Crystal & Case & Theory & Remark & Distance from the attacked C to the double bond's other C [Å] & Distance from the attacked C to the molecule's Br [Å] & Distance from the molecule's Br to the transferred H [Å] & Distance from the double bond's other C to the transferred H [Å] \\
\hline
hydrogenated amorphous carbon (a-C:H, 36 at.% H, C$_{96}$H$_{54}$ cell) & reaction C=C + HBr → C(Br)-CH of one molecule with one C=C bond, at one 1.32 Å bond picked as typical, with the attacked C bonded to 3 C, and the double bond's other C to 3 C at angles of 116° and 126° to the bond, with the molecule beside it, before it reacts & r2SCAN+rVV10 & the glass is a bond-switching model & 1.32 & 4.01 & 1.48 & 2.75 \\